Calculated properties

## reaction MoO2(acac)2* → MoO2(acac)* + acac* on Mo(110) precovered with 11.4 Si per nm², 1.75 nm² cell, acac: acetylacetonate
r2SCAN+rVV10//rev-vdW-DF2 results
remark: the same calculation in rev-vdW-DF2 missed its lab check on clean surfaces' barriers; the barrier may be too high, as the path starts above the reactants' lowest state; DFT didn't follow the whole path
E_a from the adsorbed reactant: 0.98 eV
apparent activation barrier, referenced to the gas-phase reactant: -2.92 eV

## hydroxylated α-Al2O3 (0001) facet with bridge-bonded OH at a surface concentration of 15.3/nm², C atom (in C4FeO4; bonded to O and Fe; C-O 1.15 Å, C-Fe 1.79 Å; one of 2 alike) of the adsorbed product of the step Fe(CO)5 → Fe(CO)4* + CO, coverage 0.73 × 10¹⁴ cm⁻²
PBEsol ΔSCF on r2SCAN+rVV10 geometries results
remark: its lab check passed, but had no case like this; the product may have lower forms; less sure, as electrons probably drifted into a level that the hole pulls down
C 1s BE (vs. E_vac of the adsorbate-free surface, one-point calibration to experiment): 291.76 eV

## single Ru adatom on 3% biaxially tensile-strained Pt(111)
transition-state theory on RPBE with PBEsol's prefactor results
remark: not checked against measurements; the prefactor is assumed, and may be tenfold off
adatom-surface atom exchange rate per path at 25 °C: 1200 s⁻¹
adatom-surface atom exchange rate per path at 100 °C: 98000 s⁻¹
adatom-surface atom exchange rate per path at 250 °C: 1.5e+07 s⁻¹
adatom-surface atom exchange rate per path at 400 °C: 2.5e+08 s⁻¹

## Zn4SeS3 in P-43m, N_i, ordered alloy, chemical potentials referenced to the elemental phases
r2SCAN with HSE06 band edges results
remark: a lower state may be missing; not checked against measurements
formation energy ΔE_f with the Fermi level at the center of the bandgap: 3.38 eV
most stable charge state with the Fermi level at midgap: 0.00 e

## reaction SiCl* → Cl* + Si* on Ni-terminated δ-Ni2Si(100) (axes b < a < c) precovered with 3.8 SiCl per nm², surface cell area 1.05 nm²
r2SCAN+rVV10//rev-vdW-DF2 results
remark: the same calculation in rev-vdW-DF2 missed its lab check on clean surfaces' barriers
E_a from the adsorbed reactant: 0.77 eV
reverse activation energy relative to the separately adsorbed products: 0.55 eV

## surface reaction SiHCl3_ad → SiCl3_ad + H_ad on Si-terminated Mo3Si(110) in the presence of 14.8 coadsorbed F per nm², surface cell area 1.35 nm²
optB88-vdW//rev-vdW-DF2 results
remark: not checked against measurements; the surface itself rearranges; the layer rearranges into a lower form than its reference; the layer rearranges into a higher form than its reference, and a lower one may exist; the layer has a lower arrangement that the search missed; may include a further rebuilding of the surface
Δ_rE for separately adsorbed species: 0.06 eV

## InP in F-43m, PKA on the P sublattice, single 14.3 eV recoil along [-0.2 -1 -0.57] in a 144-atom cell at 0 K, 4-fold In coordination, launched 29° from the vector to a bonded neighbour, initial line of flight passing 1.2 Å from the In atom 2.2 Å ahead
PBEsol on r2SCAN geometries results
remark: not checked against measurements
max. PE over trajectory frames (perfect lattice taken as zero): 10.83 eV

## bare Ir(111) surface, ordered monolayer of the alkyne C6H10 (R-C≡CH → RCC* + ½ H2, R = butyl)
rev-vdW-DF2 results
remark: not checked against measurements; a thicker slab probably binds a little more strongly; a small difference, which magnifies errors
reaction energy per additional molecule as coverage goes from 3.93 to 4.49 nm⁻² (negative if favourable): -1.1 eV
reaction energy per additional molecule as coverage goes from 4.49 to 5.24 nm⁻² (negative if favourable): -1.0 eV

## W(110), with half a layer of O in threefold hollows (2×1), surface W atom (bonded to O and 10 W, and to Cl and Mo of the adsorbate; 1.0 Å below the adsorbate-free surface's top heavy atom) beside reacted MoO2Cl2 (split into ClMoO2 (on W) and Cl (on W)), coverage 0.88 per nm²
r2SCAN+rVV10 results
remark: other products may be lower
bond length d(W-O): 2.08 angstrom
shortest W–W bond: 2.63 angstrom
largest bonded W–W distance: 3.31 angstrom
r(W_surf–Cl_ads): 2.73 angstrom
r(W_surf–Mo_ads): 2.86 angstrom

## GaN(0001), with NH2 on three in four of the top Ga atoms and NH3 on the rest, after replacing 8.6 NH2 per nm² by Cl, 1.05 nm² cell
rev-vdW-DF2//r2SCAN+rVV10 results
remark: the polar slab has an unscreened field
vacuum-level shift ΔE_vac from the unmodified surface, with the slab-interior potential as reference: 1.82 eV

## the reaction AlH(CH3)2* → Al(CH3)2* + H* on Al/Sc-terminated Al3Sc(111) precovered with 5.2 I per nm², 1.16 nm² cell
RPBE//rev-vdW-DF2 results
remark: the layer rearranges into a higher form than its reference, and a lower one may exist
reverse activation energy relative to the separately adsorbed products: 0.30 eV

## amorphous In-Zn oxide (In:Zn = 1:1), In atom (bonded to 6 O at 2.11 to 2.31 Å) (the higher in coupling of 2 such), defect-free, quenched sample 5
LAK on r2SCAN geometries results
remark: such values missed their lab check, which had only other elements; a learned potential made the glass
¹¹⁵In NQCC (C_Q): 199 MHz

## gas-phase ligand exchange Nb((CH3)3CN)(N(CH3)2)3 + SiH(CH3)3 → NbH((CH3)3CN)(N(CH3)2)2 + Si(CH3)3(N(CH3)2)
ωB97M-V//ωB97X-D3(BJ) results
remark: not checked against measurements
ΔH_rxn at 298 K: 26.0 kJ mol⁻¹
free enthalpy of reaction Δ_rG at 100 °C and 1 bar: 13.4 kJ mol⁻¹
free enthalpy of reaction Δ_rG at 200 °C and 1 bar: 10.0 kJ mol⁻¹
free enthalpy of reaction Δ_rG at 300 °C and 1 bar: 6.6 kJ mol⁻¹
free enthalpy of reaction Δ_rG at 400 °C and 1 bar: 3.1 kJ mol⁻¹

## indium gallium oxide (amorphous, 1 In per 2 Ga), O atom (bonded to 1 In and 2 Ga at 1.89 to 2.20 Å), defect-free, melt-quenched sample 3
r2SCAN with semicore states results
remark: such values missed their lab check; a learned potential made the glass
C_Q(¹⁷O): 4.63 MHz

## Ru(chd)(CO)3* → Ru(cyclo[CH2CHCHCHCHCH])(CO)3* + H* (chd = 1,3-cyclohexadiene) on Ru(10-15) with a preadsorbed CO layer of 5.9 per nm², 1.69 nm² cell, chd: 1,3-cyclohexadiene
rev-vdW-DF2 results
remark: this method missed its lab check on clean surfaces' barriers; the barrier may be far too high, as the path may not begin at the reactant's lowest pose
E_a from the adsorbed reactant: 1.65 eV

## near-interface B interstitial in Si4O5N2/Si(001), 0.5 Å into the amorphous Si4O5N2 from interface 2, bonded to 1 O + 2 Si at charge +1, bonded to 1 N + 1 O + 1 Si at charge -1
DFT-HSE06 results
remark: one site in one model; includes a wider rearrangement of the stack; its depth differs with its charge; this method missed its lab check
ε(+1/-1) − E_VBM, Si: 1.11 eV
E_c − E(+1/-1), Si: 0.02 eV
trap energy E_T − E_V for the +1/-1 transition, with respect to the a-Si4O5N2 valence band: 3.34 eV
thermodynamic transition level (+1/-1), energy below the conduction band minimum of amorphous Si4O5N2: 2.66 eV